{"formula": "hexagonal Ag₆SbBi", "sg": "P-6m2", "case": "at the lattice parameters of Na₆SbBi", "xc": "r²SCAN", "remark": "doubtful", "average DOS within approximately ±0.2 eV of the Fermi level [states/eV per atom]": 0.231}
{"formula": "cubic osmium trioxide", "sg": "Pm-3m", "xc": "optB88-vdW", "average DOS within approximately ±0.2 eV of the Fermi level [states/eV per atom]": 0.389, "Fermi-surface average of vF [10⁵ m/s]": 6.913, "shear modulus (VRH average) [GPa]": 120.1, "E_VRH [GPa]": 307.9, "elastic stiffness coefficient c11 [GPa]": 588.0, "elastic stiffness coefficient c12 [GPa]": 58.43}
{"formula": "MoB", "sg": "I41/amd", "case": "-2.4% biaxial strain in the (001) plane", "xc": "DFT-LDA", "remark": "doubtful: the average over energy may be far from the value at the Fermi level itself, and can even change the other way", "average DOS within approximately ±0.2 eV of the Fermi level [states/eV per atom]": 0.319}
{"formula": "trigonal TaNbCN", "sg": "P3m1", "case": "(0001) biaxial strain, ε = -2.4%", "xc": "PW91", "average DOS within approximately ±0.2 eV of the Fermi level [states/eV per atom]": 0.549}
{"formula": "orthorhombic FeCo₃", "sg": "Pmm2", "xc": "rev-vdW-DF2", "average DOS within approximately ±0.2 eV of the Fermi level [states/eV per atom]": 1.166, "Fermi-surface average of vF [10⁵ m/s]": 2.178, "spin polarization near EF [%]": -47.77, "maximum local spin moment [Bohr magnetons]": 2.352}
{"formula": "trigonal In₄PSb₃", "sg": "P3m1", "case": "(0001) biaxial strain, ε = -0.8%", "xc": "GGA-PBEsol", "average DOS within approximately ±0.2 eV of the Fermi level [states/eV per atom]": 0.054, "energy relative to the unstrained structure [meV per atom]": 1.260, "mean in-plane stress (negative in compression) [GPa]": -0.789}
{"formula": "tetragonal TaZrCu", "sg": "I4mm", "xc": "WC", "average DOS within approximately ±0.2 eV of the Fermi level [states/eV per atom]": 0.932}
{"formula": "tetragonal CuSn₄", "sg": "I4/mmm", "case": "at the lattice parameters of CuIn₄", "xc": "LAK", "average DOS within approximately ±0.2 eV of the Fermi level [states/eV per atom]": 0.474}